Calculated properties

| Crystal | Symmetry | Functional | Result |
|---|---|---|---|
| C₄HF₃N₂O | P2₁/c | r2SCAN+rVV10 | average atomic basin volume of carbon from Bader analysis 6.5 Å³; average atomic basin volume of hydrogen from Bader analysis 2.2 Å³; average atomic basin volume of oxygen from Bader analysis 17.7 Å³; average atomic basin volume of nitrogen from Bader analysis 13.9 Å³; average atomic basin volume of fluorine from Bader analysis 14.8 Å³ |
| Y₂RhIrGa₂ | Pmc2₁ | r2SCAN meta-GGA | stiffness coefficient c11 180 GPa; stiffness coefficient c12 123 GPa; stiffness coefficient c13 75.0 GPa; stiffness coefficient c22 171 GPa; stiffness coefficient c23 90.0 GPa; stiffness coefficient c33 175 GPa |